Computed values

Mn2TiSi [Fm-3m], double counting: fixed, kelvin: 600
functional: r²SCAN+DMFT at 600 K with a fixed double counting
smaller of the magnetic-ion shares of the valence and conduction band edge states in DMFT, taken as 0 when no gap exists or a wide band sets it: 0.00 %

KMo2P3O12 [#5], double counting: following, kelvin: 1200
functional: PBEsol+DMFT at 1200 K
smaller of the magnetic-ion shares of the valence and conduction band edge states in DMFT, taken as 0 when no gap exists or a wide band sets it: 77 %

HfMnCo4 [F-43m], double counting: fixed, kelvin: 600
functional: r²SCAN+DMFT at 600 K with a fixed double counting
smaller of the magnetic-ion shares of the valence and conduction band edge states in DMFT, taken as 0 when no gap exists or a wide band sets it: 0.00 %

hexagonal Laves phase Co3Mn2Ge [#194], double counting: fixed, kelvin: 600
functional: r²SCAN+DMFT at 600 K with a fixed double counting
smaller of the magnetic-ion shares of the valence and conduction band edge states in DMFT, taken as 0 when no gap exists or a wide band sets it: 0.00 %